DFT results

Compound	Symmetry	Case	Functional	Remark	Result
Ti2V2O7	No. 12	(010) surface plane, 8.6 Å film	PBEsol	-	electron work function 4.7 eV
La4H3FCl8	No. 44	-	r2SCAN	doubtful: it includes the strain energy of another functional's geometry	heat of formation -2.4 eV/atom